bare, unpassivated (001) surface of the monoclinic polymorph of HfO2, N atom (bonded to N, and to Hf of the surface) of intact adsorbed N2, coverage 0.95 per nm² / r²SCAN ΔSCF on r²SCAN+rVV10 geometries (remark: not checked against measurements; the surface is metastable, as it has a lower form) / N 1s initial-state shift vs N bound to N in gaseous N2: 1.51 eV
α-cristobalite SiO2(101) slab with single (Q3) silanols at a coverage of 4.9 nm⁻², N atom (in C8H17FeN2; bonded to 2 C and Fe; accepting an H bond from O; one of 2 alike) of the adsorbed product of the step O-H* + Fe(iPr-amd)2 → O-Fe(iPr-amd)* + HiPr-amd (iPr-amd = N,N'-diisopropylacetamidinato), coverage 0.61 per nm² / r²SCAN ΔSCF on r²SCAN+rVV10 geometries (remark: not checked against measurements; the product may have lower forms) / N 1s initial-state shift vs. N bound to 3 H in NH3(g): 0.58 eV
clean Co(0001), N atom (bonded to 3 C, and to Co of the surface) of intact adsorbed NEt3, coverage 1.19 per nm² / r²SCAN ΔSCF on r²SCAN+rVV10 geometries (remark: not checked against measurements) / initial-state part of the N 1s shift (relative to N bonded to 3 C in gaseous NEt3, after adding the adsorbate-free surface's work function): 2.80 eV